First-principles data

N12-SX run on (010)-oriented iridium sesquisulfide surface (space group Pbcn), 12.0 Å thick layer finished: E_vac − E_CBM = 4.93 eV